Computed values

* hydroxylated ZrO₂(1̄11) of the monoclinic phase, with 4.5 bridging OH groups per nm², reaction O-H* + Sn(NMe2)4 → O-Sn(NMe2)3* + HNMe2 (first ligand exchange), 1.33 nm² cell: RPBE//r2SCAN+rVV10 (remark: r2SCAN+rVV10 missed its lab check on barriers; the path ends above the lowest product, and the step's own rise may be far lower) overall energy barrier including desorption (largest rise from any state to a subsequent one) 1.24 eV
* α-cristobalite SiO₂(101) with a single-silanol surface concentration of 4.9 × 10¹⁴ cm⁻², reaction O-SiH2(NEt2)* + OH → O-SiH2(NEtCHMe)* + H2O (hydrogen abstraction by a radical; following O-H* + SiH2(NEt2)2 → O-SiH2(NEt2)* + HNEt2; the grafted Si is bonded to one O of the surface), 1.63 nm² cell: rev-vdW-DF2//r2SCAN+rVV10 (remark: not checked against measurements; no saddle was found) overall energy barrier including desorption (largest rise from any state to a subsequent one) 0.24 eV
* β-ZrF4(100), ligand transfer F* + Hhfac → hfac* + HF, which hands hfac to a top Zr atom (originally bonded to 6 F), 1.54 nm² cell: rev-vdW-DF2//r2SCAN+rVV10 (remark: r2SCAN+rVV10 missed its lab check on barriers; a more strongly bound state lies off this path) overall barrier including desorption (largest rise from any state to a later one) 0.66 eV
* α-AlF3(11-20), ligand transfer F* + Hacac → acac* + HF, which hands acac to a top Al atom (originally bonded to 5 F), 1.39 nm² cell: r2SCAN+rVV10 (remark: this method missed its lab check on barriers; a lower path may exist; the product has a lower form; the saddle may be that of another motion) overall barrier including desorption (largest rise from any state to a later one) 1.64 eV
* β-phase Ga₂O₃(010) surface after hydroxylation, with areal densities of 5.8 nm⁻² for terminal OH and 5.8 nm⁻² for bridging OH, reaction O-H* + MgCp2 → O-Mg(C5H5)* + CpH (first ligand exchange), 1.37 nm² cell: rev-vdW-DF2//r2SCAN+rVV10 (remark: r2SCAN+rVV10 missed its lab check on barriers; a higher saddle may lie on the way; the path ends above the lowest product, and the step's own rise may be far lower) overall energy barrier including desorption (largest rise from any state to a later one) 0.59 eV
* near-surface B diffusion into the Al-terminated Al₃Ti(110) slab, 1.4 B atoms/nm², from its most stable site up to 2.15 Å deep to that 2.15 to 5 Å deep: r2SCAN+rVV10 on rescaled rev-vdW-DF2 geometries (remark: not checked against measurements) overall barrier height excluding zero-point energy 1.52 eV
* diffusion of subsurface O toward the Ru(101̄1) surface, 1.5 O atoms/nm², from its most stable site up to 2.15 Å deep to that on the surface: BEEF-vdW on rescaled rev-vdW-DF2 geometries (remark: the same calculation in rev-vdW-DF2 missed its lab check) overall barrier height excluding zero-point energy 0.02 eV
* outward F diffusion at the C49-TiSi₂(021) surface with Si termination, axes a < c < b, 1.2 F atoms/nm², from its most stable site up to 2.37 Å deep to that on the surface: r2SCAN+rVV10 on rescaled rev-vdW-DF2 geometries (remark: not checked against measurements; the real surface would probably be partly covered by its own adatoms; a host atom moved far off its site; metastable, as a structure with a displaced host atom lies lower) overall barrier height excluding zero-point energy 0.32 eV
* fluorinated (1̄11) facet of m-HfO₂ carrying 18.3 F per square nanometre, ligand transfer F* + Zn(CH3)2 → CH3* + ZnF(CH3), which hands CH3 to a top Hf atom (originally bonded to 5 F and 3 O), 1.31 nm² cell: HSE06-D3(BJ)//r2SCAN+rVV10 (remark: r2SCAN+rVV10 missed its lab check on barriers; a lower path may exist; a more strongly bound state lies off this path; the starting site has a lower form; the surface is metastable, as it has a lower form) overall barrier including desorption (largest rise from any state to a later one) 1.84 eV
* S diffusion into the Si/Ti-terminated Ti₅Si₃(0001) surface, 2.1 S atoms/nm², from its most stable site on the surface to that up to 2.15 Å deep: r2SCAN+rVV10 on rescaled rev-vdW-DF2 geometries (remark: not checked against measurements; the slab may have a lower magnetic state) overall barrier height excluding zero-point energy 3.20 eV
* fluorinated α-Al2O3(0001), with 10.2 F per nm², ligand transfer F* + SiHCl(CH3)2 → H* + SiFCl(CH3)2, which hands H to a top Al atom (originally bonded to 2 O and 2 F), 1.37 nm² cell: ωB97M-V//r2SCAN+rVV10 (remark: r2SCAN+rVV10 missed its lab check on barriers; a more strongly bound state lies off this path; the starting site has a lower form) overall barrier including desorption (largest rise from any state to a later one) 0.78 eV
* HfF₄(100) surface with one added formula unit of HfF₄, ligand transfer F* + BCl3 → Cl* + BFCl2, which hands Cl to the added Hf atom (originally bonded to 6 F), 1.52 nm² cell: rev-vdW-DF2//r2SCAN+rVV10 (remark: r2SCAN+rVV10 missed its lab check on barriers; a higher saddle may lie on the way; a more strongly bound state lies off this path) overall barrier including desorption (largest rise from any state to a later one) 0.37 eV
* CuCl(110), ligand transfer Cl* + Hacnac → acnac* + HCl (acnac = 4-iminopent-2-en-2-olate), which hands acnac to a top Cu atom (originally bonded to 3 Cl), 1.60 nm² cell: rev-vdW-DF2//r2SCAN+rVV10 (remark: r2SCAN+rVV10 missed its lab check on barriers; a higher saddle may lie on the way; no saddle was found; other bonds change too; the product has a lower form; the whole slab distorted, so it may not be the real surface) overall barrier including desorption (largest rise from any state to a later one) 2.28 eV
* F diffusion toward the bulk at the N-terminated (101̄1) face of ε-phase TaN, 1.2 F atoms/nm², from its most stable site on the surface to that up to 2.15 Å deep: rev-vdW-DF2 (remark: not checked against measurements; the saddle leads to a state with a displaced host atom) overall barrier height excluding zero-point energy 4.90 eV
* C in-diffusion at the Al-terminated (110) surface of γ-TiAl, indices of the four-atom cell, 1.5 C atoms/nm², from its most stable site on the surface to that up to 2.15 Å deep: rev-vdW-DF2 (remark: not checked against measurements) overall barrier height excluding zero-point energy 1.26 eV, zero-point energy correction to the barrier -0.03 eV, frequency factor at 300 °C 8.7e+12 s⁻¹
* bare anatase TiO2(101), etch step *Ti + *OH + HCl(g) → *Ti-Cl + H2O(g) (HCl turning OH into H2O; once the site has reacted with 1 HCl), 1.16 nm² cell: ωB97M-V//r2SCAN+rVV10 (remark: not checked against measurements; a higher saddle may lie on the way; the barrier may be largely the molecule's release from another site) overall barrier including desorption (largest rise from any state to a later one) 0.73 eV
* near-surface N diffusion into the Sc-terminated ScSi(010) slab, axes c < a < b, the most weakly bound atom of an adsorbed layer of 10.3 N atoms/nm² (6 per cell), with the others left on the surface, from its most stable site up to 2.15 Å deep to that 2.15 to 4.3 Å deep: RPBE on rescaled rev-vdW-DF2 geometries (remark: not checked against measurements) overall barrier height excluding zero-point energy 1.29 eV
* outdiffusion of boron at the NiSi₂(111) surface with Si termination, 2.0 B atoms/nm², from its most stable site up to 2.58 Å deep to that on the surface: RPBE on rescaled rev-vdW-DF2 geometries (remark: not checked against measurements; a host atom moved far off its site; metastable, as a structure with a displaced host atom lies lower; a lower route may have been missed; a lower minimum on the inner side makes the barrier from there higher; the saddle leads to a state with a displaced host atom) overall barrier height excluding zero-point energy 0.31 eV
* ScF₃(100), fivefold site, ligand transfer F* + SiCl3(CH3) → Cl* + SiFCl2(CH3), which hands Cl to a top Sc atom (originally bonded to 5 F), 1.62 nm² cell: rev-vdW-DF2//r2SCAN+rVV10 (remark: r2SCAN+rVV10 missed its lab check on barriers; a more strongly bound state lies off this path; the barrier may be largely the molecule's release from another site) overall barrier including desorption (largest rise from any state to a later one) 0.36 eV
* N diffusion into the Si/Ti-terminated TiSi(210) surface, axes b < c < a, the most weakly bound atom of an adsorbed layer of 10.3 N atoms/nm² (10 per cell), with the others left on the surface, from its most stable site up to 2.15 Å deep to that 2.15 to 4.3 Å deep: RPBE on rescaled rev-vdW-DF2 geometries (remark: not checked against measurements; the layer reconstructs the surface, and other reconstructions may be lower) overall barrier height excluding zero-point energy 1.83 eV
* outward diffusion of P at the Cu(100) surface, 1.7 P atoms/nm², from its most stable site 2.15 to 4.3 Å deep to that on the surface: RPBE on rescaled rev-vdW-DF2 geometries (remark: not checked against measurements; the saddle leads to a state with a displaced host atom) overall barrier height excluding zero-point energy 0.17 eV
* outward diffusion of O at the Rh(111) surface, the most weakly bound atom of an adsorbed layer of 14.2 O atoms/nm² (8 per cell), with the others left on the surface, from its most stable site up to 2.15 Å deep to that on the surface: r2SCAN+rVV10 on rescaled rev-vdW-DF2 geometries (remark: not checked against measurements; the slab may have a lower magnetic state; the saddle leads to a state with a displaced host atom) overall barrier height excluding zero-point energy 1.33 eV
* inward diffusion of N at the Al/Ni-terminated NiAl(110) surface, the most weakly bound atom of an adsorbed layer of 5.7 N atoms/nm² (4 per cell), with the others left on the surface, from its most stable site on the surface to that up to 2.15 Å deep: RPBE on rescaled rev-vdW-DF2 geometries (remark: not checked against measurements) overall barrier height excluding zero-point energy 1.58 eV
* LaF3(0001), ligand transfer F* + MoO2Cl2 → Cl* + MoO2FCl, which hands Cl to a top La atom (originally bonded to 9 F), 1.33 nm² cell: r2SCAN+rVV10 (remark: this method missed its lab check on barriers; a higher saddle may lie on the way; a lower path may exist; a more strongly bound state lies off this path; other bonds change too) overall barrier including desorption (largest rise from any state to a later one) 1.33 eV
* bare GeO₂ rutile (110), etch step *OH + *OH → *O + H2O(g) (H2O forming from OH and a neighbouring OH; once the site has reacted with 2 HCl), 1.07 nm² cell: HSE06-D3(BJ)//r2SCAN+rVV10 (remark: not checked against measurements; a better way to the gas may need less; sensitive to the slab's thickness; the initial surface may have a lower form) overall energy barrier (largest increase from any state to a subsequent one, including desorption) 3.24 eV
* GaN(101̄0), outermost Ga atoms each bonded to one NH₂, outermost N atoms each bonded to one H, reaction N-H* + Ga(NMe2)3 → N-Ga(NMe2)2* + HNMe2 (first ligand exchange), 0.99 nm² cell: r2SCAN+rVV10 (remark: this method missed its lab check on barriers; the path ends above the lowest product, and the step's own rise may be far lower) overall energy barrier including desorption (largest rise from any state to a later one) 1.89 eV
* outward diffusion of N at the Al-terminated Al3Ta(110) surface, the most weakly bound atom of an adsorbed layer of 4.3 N atoms/nm² (3 per cell), with the others left on the surface, from its most stable site up to 2.15 Å deep to that on the surface: r2SCAN+rVV10 on rescaled rev-vdW-DF2 geometries (remark: not checked against measurements) overall barrier height excluding zero-point energy 1.17 eV
* inward hopping of F at the Mo (111) facet, the most weakly bound atom of an adsorbed layer of 9.7 F atoms/nm² (5 per cell), with the others left on the surface, from its most stable site up to 2.15 Å deep to that 2.15 to 4.3 Å deep: r2SCAN+rVV10 on rescaled rev-vdW-DF2 geometries (remark: not checked against measurements; metastable, as a structure with another adatom moved lies lower) overall barrier height excluding zero-point energy 0.41 eV
* hydroxylated (111) surface of bixbyite-type In₂O₃, bearing 3.4 bridging OH groups per square nanometre, reaction O-H* + SnMe(NMe2)3 → O-SnMe(NMe2)2* + HNMe2 (first ligand exchange), 1.78 nm² cell: RPBE//r2SCAN+rVV10 (remark: r2SCAN+rVV10 missed its lab check on barriers; a barrierless path may exist; the path ends above the lowest product, and the step's own rise may be far lower; the saddle may be that of another motion) overall energy barrier including desorption (largest rise from any state to a later one) 1.35 eV
* germanium (100) surface in the 2×1 reconstruction with one hydrogen atom at each end of every dimer, etch step (*Ge)2(*GeH)Ge• + F2(g) → (*Ge)2(*GeH)GeF + F(g) (the dangling bond taking F from F2), 1.28 nm² cell: r2SCAN+rVV10 (remark: this method missed its lab check on barriers; no saddle was found; other bonds change too; semilocal DFT tends to lower or remove radicals' barriers) overall energy barrier (largest increase from any state to a subsequent one, including desorption) 3.36 eV